At the PBEsol level, one Au adatom on the Rh(111) surface biaxially compressed by 3% shows a nearest-neighbor Rh distance at the lowest-energy site of 2.64 Å, a height h at the preferred adsorption site, above the top atom of the clean surface of 2.17 Å, a Bader partial charge at the energetically preferred site of -0.13 e, a size of the adatom's Hirshfeld spin moment at its lowest-energy binding site of 0.00 μB and a hcp−fcc hollow-site energy difference of 0.048 eV.